Simulation summary

[r2SCAN] Cd5Se4S (P3m1): r2SCAN-calculated ε_inf = 6.19
[r2SCAN] InSrF5 (C2/c): r2SCAN-calculated ε_inf = 2.46
[r2SCAN] AlAgSeS (Cc): r2SCAN-calculated ε_inf = 5.68
[r2SCAN] K2NiF4-type SnBa2O4: r2SCAN-calculated ε_inf = 3.99
[r2SCAN] SrAg2SiS4 (I222): r2SCAN-calculated ε_inf = 5.84
[r2SCAN] S2Br2 (Aea2): r2SCAN-calculated ε_inf = 4.34
[r2SCAN] Al2MgSiN4 (Pmn21): r2SCAN-calculated ε_inf = 4.14
[r2SCAN] calcite-type ScBO3 (R-3c): r2SCAN-calculated ε_inf = 3.63